DFT results

Q: What does r2SCAN give for a free-standing 0.7 nm thick (01-11) film of Ta2N (space group P-3m1) (9 atomic layers, both faces Ta-terminated and cut 0.18 Å above the next N layer)?
A: The density of states at the Fermi level is 0.454 states/(eV atom).

Q: What does r²SCAN on PBEsol geometries give for randomly placed F atoms on Cu sites in Cu (space group Fm-3m) (12.0 per 100 lattice sites) (remark: the lattice partly rebuilt itself on relaxing)?
A: The density of states at the Fermi level is 0.24 states/(eV atom).

Task: estimate the r²SCAN on PBEsol geometries result for palladium atoms randomly occupying rhodium lattice sites in Rh (space group Fm-3m, No. 225) (25.0 defects per 100 lattice sites).
Answer: density of states at the Fermi level 1.4 states/(eV atom)

Q: What does r²SCAN on PBEsol geometries give for W₄₅Si₃₀N₂₅ as a non-crystalline solid (quenched from the melt) (remark: its elements have begun to separate, so it may depend on the cell's size; a learned potential made the glass)?
A: The density of states at the Fermi level is 0.37 states/(eV atom).

Task: estimate the PBEsol result for Ni₅₄Al₃₆N₁₀ as a non-crystalline solid (liquid-quenched, initial magnetic moments all aligned) (remark: a learned potential made the glass).
Answer: density of states at the Fermi level 0.55 states/(eV atom)

Task: estimate the PBEsol on rescaled r²SCAN geometries result for a freestanding 0.45-nm-thick (100)-oriented thin film of HfN (space group Fm-3m, No. 225) (number of atomic layers N = 2).
Answer: density of states at the Fermi level 0.479 states/(eV atom)

Task: estimate the RPBE on rescaled r²SCAN geometries result for a freestanding 1.88-nm-thick (110)-oriented thin film of Al₂Pt (space group Fm-3m, No. 225) (number of atomic layers N = 9).
Answer: density of states at the Fermi level 0.428 states/(eV atom)

Task: estimate the RPBE on rescaled r²SCAN geometries result for a freestanding 3.02-nm-thick (0001)-oriented thin film of MoP (space group P-6m2, No. 187) (19 atomic layers thick, Mo-terminated top and bottom, top side covered with 5.5 ordered H adatoms per nm²).
Answer: Fermi-level DOS normalized per conductor atom 0.555 states/(eV atom)

Task: estimate the PBEsol on rescaled r²SCAN geometries result for a free-standing 3.11 nm thick (10-10) film of Re (space group P63/mmc) (26 atomic layers, both faces Re-terminated and cut 0.80 Å above the next layer).
Answer: density of states at the Fermi level 0.800 states/(eV atom)

Q: What does r²SCAN on PBEsol geometries give for copper atoms randomly occupying aluminum lattice sites in ScAl₃ (space group Pm-3m, No. 221) (c = 12.0/100 per lattice site, or 16% relative to Al sites only)?
A: The density of states at the Fermi level is 0.32 states/(eV atom).

Q: What does r²SCAN on PBEsol geometries give for chemical (antisite) disorder in CoSi₂ (space group Fm-3m, No. 225) (LRO parameter η = 0.74 (η = 1 perfectly ordered, η = 0 random), spins initialized parallel) (remark: not fully relaxed; this functional tends to overestimate metals' moments)?
A: The density of states at the Fermi level is 0.33 states/(eV atom) and the ΔE per atom with respect to the ideal crystal is 0.199 eV atom⁻¹.

Q: What does PBEsol give for silver atoms randomly occupying iridium lattice sites in Ir (space group Fm-3m, No. 225) (12.0 defects per 100 lattice sites)?
A: The density of states at the Fermi level is 0.96 states/(eV atom).

Q: What does LDA on PBEsol geometries give for tin atoms randomly occupying tungsten lattice sites in W (space group Im-3m, No. 229) (3.0 defects per 100 lattice sites)?
A: The density of states at the Fermi level is 0.44 states/(eV atom).

Q: What does PBEsol + non-self-consistent spin-orbit coupling on rescaled r²SCAN geometries give for a free-standing 0.18 nm thick (100) film of Mo3Si (space group Pm-3n) (1 atomic layer, both faces Mo/Si-terminated) (remark: partly reconstructed from the ideal cut; functionals differ widely on its moments)?
A: The density of states at the Fermi level is 0.520 states/(eV atom).

Task: estimate the r²SCAN on PBEsol geometries result for magnesium atoms randomly occupying molybdenum lattice sites in Mo (space group Im-3m, No. 229) (3.0 defects per 100 lattice sites).
Answer: density of states at the Fermi level 0.51 states/(eV atom)

Task: estimate the PBEsol on rescaled r²SCAN geometries result for a freestanding 1.68-nm-thick (10-10)-oriented thin film of Pd₂Si (space group P-62m, No. 189) (atomic layers: 21, termination: Pd on Si (both surfaces), as-cut outer layer spacing: 0.34 Å).
Answer: density of states at the Fermi level 0.205 states/(eV atom)